cubic Au3Ge in Pm-3m by GGA-PBEsol (remark: without LO-TO splitting) -> highest zone-center phonon 129 cm⁻¹